Calculations on YSc2In2N5 (space group Imm2) with GGA-PBE (remark: doubtful) yield a harmonic average of the effective mass of holes over crystal directions of 0.468 m0. Calculations on PbHfO2S (space group P4/mmm) (P = 6 GPa) with optB86b-vdW (remark: doubtful) yield a harmonic average of the effective mass of holes over crystal directions of 0.282 m0. With SCAN, we obtain for HfZrO4 (space group R-3m) a harmonic average of the effective mass of holes over crystal directions of 0.707 m0. With GLLB-SC, we obtain for GeSi3O8 (space group C2) (-1.5% uniaxial strain along [010], other dimensions held) a harmonic average of the effective mass of holes over crystal directions of 3.196 m0. Calculations on Nb2S5 (space group Pmmn) with AM05 yield a harmonic average of the effective mass of holes over crystal directions of 1.058 m0. Calculations on W3MoSe8 (space group Imm2) with r²SCAN+rVV10 yield a harmonic average of the effective mass of holes over crystal directions of 0.812 m0. Calculations on TiSi5C6 (space group R3) with GGA-PBE yield a harmonic average of the effective mass of holes over crystal directions of 1.600 m0. Calculations on In2GaP3 (space group I-4m2) (-2% (110) biaxial strain) with WC yield a harmonic average of the effective mass of holes over crystal directions of 0.150 m0.